Ni2SbTe2(0001) surface (#194), Te-terminated, with Ni beneath / r²SCAN+rVV10 / E_vac − EF 4.87 eV